Simulation summary

At the HSE06 level, interstitial oxygen near the interface between Al2O3 and Ge(001) (0.5 Å into the Ge from interface 2, the lower (001) face of Ge against Al2O3, bonded to 3 Ge at charge 0, bonded to 1 Al + 2 Ge at charge -2) (remark: one site in one model; shallow levels aren't counted) shows a Fermi-level-independent charge state within the band gap of Ge of 0.00 e. According to HSE06, an B-for-Ge substitution at the (Ge2O)≡Ge• dangling-bond site near HfO2 on Ge(001) (0.3 Å inside the Ge from interface 2, where its bottom (001) surface meets HfO2) (remark: one site in one model; shallow levels aren't counted) has a Fermi-level-independent charge state within the band gap of Ge of 0.00 e.